| crystal | space group | case | method | work function [eV] |
|---|---|---|---|---|
| intermetallic W2IrRh(100) surface | I4/mmm | 3.9 Å thick | r2SCAN+D3(BJ) | 4.5 |
| intermetallic MgIrZn2(100) surface | I-4m2 | 5.6 Å thick | r2SCAN meta-GGA | 4.3 |
| intermetallic Nb6Mo5Rh(001) surface | Immm | 13.5 Å thick | r2SCAN meta-GGA | 4.6 |
| intermetallic Mg4ZrAg5(110) surface | P4/mmm | 4.5 Å thick | DFT (PBEsol) | 3.7 |